{"formula": "a shorted capacitor of wurtzite AlN (0001) between Ru(0001) electrodes", "case": "8 cation planes thick, hcp Ru strained to fit the film, abrupt single-domain model, with 2/3 N added for each outermost cation at its top interface, polarized toward the top interface, planes counted from the interface that the polarization points away from", "xc": "r2SCAN+rVV10", "remark": "not checked against measurements", "out-of-plane polar cation–anion displacement δz in cation plane 7 [Å]": 0.59, "out-of-plane polar cation–anion displacement δz in cation plane 8 [Å]": 0.59}
{"formula": "a shorted capacitor of tetragonal (P4mm) PbTiO3 (001) on SrO-ended SrRuO3(001) and under Ir(001)", "case": "17 cation planes thick, ending in TiO2, cubic perovskite SrRuO3 and fcc Ir strained to fit the film, abrupt single-domain model, polarized away from the top interface, planes counted from the interface that the polarization points away from", "xc": "r2SCAN+rVV10", "remark": "not checked against measurements", "out-of-plane polar cation–anion displacement δz in cation plane 7 [Å]": 0.29, "out-of-plane polar cation–anion displacement δz in cation plane 8 [Å]": 0.39, "out-of-plane polar cation–anion displacement δz in cation plane 9 [Å]": 0.29, "out-of-plane polar cation–anion displacement δz in cation plane 10 [Å]": 0.38, "out-of-plane polar cation–anion displacement δz in cation plane 11 [Å]": 0.29, "out-of-plane polar cation–anion displacement δz in cation plane 12 [Å]": 0.38}
{"formula": "capacitor at V = 0 (film: wurtzite Al0.67Sc0.33N (0001), both electrodes: TiN (111) with Ti termination)", "case": "8 cation planes thick, ordered alloy with zigzag chains of the rarer cation, rock-salt TiN strained to fit the film, abrupt single-domain model, with Al in place of all the outermost cations at its top interface, polarized away from the top interface, planes counted from the interface that the polarization points away from", "xc": "r2SCAN+rVV10", "remark": "not checked against measurements; the electrode is strained by up to 5.6%", "out-of-plane polar cation–anion displacement δz in cation plane 7 [Å]": 0.53, "out-of-plane polar cation–anion displacement δz in cation plane 8 [Å]": 0.57}
{"formula": "a shorted capacitor of wurtzite Al0.67Sc0.33N (0001) between Ir(111) electrodes", "case": "8 cation planes thick, ordered alloy with zigzag chains of the rarer cation, fcc Ir strained to fit the film, abrupt single-domain model, polarized from bottom to top, with one N moved from the film's outermost layer into the electrode at the top interface, one per 55 Å², neutral cell, planes counted from the interface that the polarization points away from", "xc": "r2SCAN+rVV10", "remark": "not checked against measurements", "out-of-plane polar cation–anion displacement δz in cation plane 7 [Å]": 0.49, "out-of-plane polar cation–anion displacement δz in cation plane 8 [Å]": 0.65}
{"formula": "a shorted capacitor of tetragonal (P4mm) PbZr0.5Ti0.5O3 (001) between Al(001) electrodes", "case": "16 cation planes thick, ending in (Zr,Ti)O2 below and PbO above, ordered alloy, fcc Al strained to fit the film, abrupt single-domain model, polarized away from the top interface, planes counted from the interface that the polarization points away from", "xc": "r2SCAN+rVV10", "remark": "not checked against measurements", "out-of-plane polar cation–anion displacement δz in cation plane 7 [Å]": 0.46, "out-of-plane polar cation–anion displacement δz in cation plane 8 [Å]": 0.34, "out-of-plane polar cation–anion displacement δz in cation plane 9 [Å]": 0.46, "out-of-plane polar cation–anion displacement δz in cation plane 10 [Å]": 0.34, "out-of-plane polar cation–anion displacement δz in cation plane 11 [Å]": 0.46, "out-of-plane polar cation–anion displacement δz in cation plane 12 [Å]": 0.34}
{"formula": "shorted capacitor of wurtzite Al0.67Sc0.33N (0001) between a tungsten (110) bottom electrode and an aluminum (111) top electrode", "case": "8 cation planes thick, ordered alloy with zigzag chains of the rarer cation, bcc W and fcc Al strained to fit the film, abrupt single-domain model, polarized toward the top interface, planes counted from the interface that the polarization points away from", "xc": "r2SCAN+rVV10", "remark": "not checked against measurements", "out-of-plane polar cation–anion displacement δz in cation plane 7 [Å]": 0.50, "out-of-plane polar cation–anion displacement δz in cation plane 8 [Å]": 0.55}
{"formula": "(001)-oriented ferroelectric PbZr0.5Ti0.5O3 film (P4mm) sandwiched between short-circuited VN(001) electrodes", "case": "17 cation planes thick, ending in PbO, ordered alloy, rock-salt VN strained to fit the film, abrupt single-domain model, planes counted from the interface that the polarization points away from", "xc": "r2SCAN+rVV10", "remark": "not checked against measurements", "out-of-plane polar cation–anion displacement δz in cation plane 7 [Å]": 0.51, "out-of-plane polar cation–anion displacement δz in cation plane 8 [Å]": 0.38, "out-of-plane polar cation–anion displacement δz in cation plane 9 [Å]": 0.51, "out-of-plane polar cation–anion displacement δz in cation plane 10 [Å]": 0.38, "out-of-plane polar cation–anion displacement δz in cation plane 11 [Å]": 0.51, "out-of-plane polar cation–anion displacement δz in cation plane 12 [Å]": 0.38}
{"formula": "Al(111)/wz-Al0.67Sc0.33N(0001)/Al(111) heterostructure under short-circuit conditions", "case": "8 cation planes thick, ordered alloy with zigzag chains of the rarer cation, fcc Al strained to fit the film, abrupt single-domain model, polarized from bottom to top, with one N vacancy in the outermost layer at the bottom interface, one per 55 Å², neutral cell, planes counted from the interface that the polarization points away from", "xc": "r2SCAN+rVV10", "remark": "not checked against measurements; an electrode reconstructed", "out-of-plane polar cation–anion displacement δz in cation plane 7 [Å]": 0.50, "out-of-plane polar cation–anion displacement δz in cation plane 8 [Å]": 0.55}